Calculated properties

With AM05, we obtain for RhCoTa4 (F-43m, No. 216) (remark: not the ground state; doubtful) a near-Fermi-level density of states (DOS, window half-width ≈ 0.2 eV) of 0.616 states/eV per atom.
Calculations on Al3AuNb2 (R-3m, No. 166) (constrained to the Nb2NiAl3 lattice) with MACE-MPA-0 (machine-learned potential) yield a bulk modulus K of 249 GPa.
With r²SCAN, we obtain for Al5Rh2Ti (Cm, No. 8) a V/N of 14.8 Å³/atom.
Calculations on ordered GaP0.4As0.4Sb0.2 (C2, No. 5) with GFN1-xTB (tight binding) yield a bulk modulus K of 62 GPa.